Simulation summary

DFT (r2SCAN) predicts that Zn2SnO4 (P4122) with W on 6.25% of the Sn sites (7.7×10²⁰ cm⁻³) (periodic array of neutral dopants, at the undoped r2SCAN lattice, no spin-orbit coupling) (remark: not checked against measurements; dopant states pin the Fermi level, so the carrier count is an estimate) has a mean energy of the lowest majority-spin W d level in the conduction band above the valence band edge of 2.12 eV, an Ed,min − EV for the lowest majority-spin W d level in the conduction band of 2.11 eV, a top of the lowest majority-spin W d level in the conduction band above the valence band edge of 2.13 eV, an electron filling of the lowest-lying majority-spin tungsten d level within the conduction band of 100 % and a fraction on W of the lowest W d level in the majority-spin conduction band of 68 %.